First-principles data

MACE-MPA-0 (machine-learned potential) gives Sn on the Pd site (Sn_{Pd}) in pyrite-type PdN2 (1/16 substitution) a ΔE_sub of 0.40 eV. SevenNet-l3i5 (machine-learned potential) gives the (110) surface of FeIrCo4 [Pmmm] (6.2 Å film) (remark: not the ground state) an E_surf of 2.64 J m⁻². DFT (r2SCAN) predicts that VNbTaGe2 [Pmc21] has an E_f of -0.35 eV atom⁻¹. TASK predicts that CoRu5 [P-3m1] has a DOS near E_F (about ±0.4 eV) of 0.846 states/eV per atom, a spin polarization near the Fermi level of -8.70 % and a maximum site-projected spin moment of 1.835 Bohr magnetons. DFT (PBEsol) gives Na substituting for Ge in MnCo2Ge [Fm-3m] (25% Na) a DOS near E_F (about ±0.4 eV) of 0.579 states/eV per atom, a spin polarization near the Fermi level of 56.63 %, a total spin moment m_s of the cell of 17.16 Bohr magnetons and a maximum site-projected spin moment of 2.975 Bohr magnetons. DFT (r2SCAN) predicts that a neutral Cu-on-In antisite (Cu_{In}) (14-fold site) in In2Cu5Ti [P4/mmm] (simulation box of 32 atoms) has a DOS near E_F (about ±0.4 eV) of 0.418 states/eV per atom. DFT (PBEsol) predicts that BaSr3SnS5 [Cm] has a threshold energy for strong absorption (10 per micrometer) of 1.605 eV, a refractive index at 193 nm of 1.960 and an extinction coefficient k at 193 nm of 1.496. optB88-vdW predicts that a neutral vacant Hg site (Va_{Hg}) in HgAg2GeTe4 [I-4] (simulation box of 32 atoms) has a computed gap between the highest occupied and lowest unoccupied levels of 0.000 eV. r2SCAN+SOC predicts that the (100) facet of Zn7Ir3 [C2/m] (13.3-Å-thick slab) (remark: doubtful: it includes the strain energy of another functional's geometry) has an E_surf of 1.83 J m⁻². DFT (PBEsol) gives a film, in (10-10) orientation, of ReBe2 (approximately 11 Å thick, with Hf on the outermost Be sites) a DOS near E_F (about ±0.2 eV) of 0.497 states/eV per atom. HISS gives the (110) surface of Fe3Co2Ni [P4mm] (3.5 Å film) a computed bandgap energy of 0.00 eV. DFT (PBEsol) predicts that a neutral Ta-on-Hf antisite (Ta_{Hf}) in Nb2Ta2Hf [R-3m] (relative to the pure elements, supercell of 35 atoms) has an E_f of -0.16 eV. DFT (PBEsol) gives Hf2MnRh [P4/mmm] a DOS near E_F (about ±0.4 eV) of 0.464 states/eV per atom. DFT (PBEsol) predicts that Co on the Pd site (Co_{Pd}) in B2 CuPd (1/16 substitution) has a DOS near E_F (about ±0.4 eV) of 0.914 states/eV per atom, a spin polarization near the Fermi level of -18.90 %, a total spin moment m_s of the cell of 2.8 Bohr magnetons and a maximum site-projected spin moment of 1.983 Bohr magnetons. DFT (r2SCAN) predicts that AlPtW3Mo2Ti [P1] has an E_f of -0.18 eV atom⁻¹. rMS-RPBEl predicts that the (10-10) facet of Al3IrCa3Si2 [P-62m] (5.9-Å-thick slab) (remark: doubtful: it includes the strain energy of another functional's geometry) has an E_surf of 1.09 J m⁻².